{"compound": "clean α-Al₂O₃(0001)", "system": "ligand transfer O* + MoF6 → O-MoF5* + F*, which hands F to a top Al atom (originally bonded to 3 O), lateral cell area of 1.37 nm²", "method": "r2SCAN+rVV10", "fluorine-aluminum distance in the transition-state geometry, for the bond that forms [Å]": 1.68, "molybdenum-oxygen distance in the transition-state geometry, for the bond that forms [Å]": 4.19, "molybdenum-fluorine distance in the transition-state geometry, for the bond that breaks [Å]": 2.81, "lower bound on the imaginary-mode wavenumber of the transition state [cm⁻¹]": 64}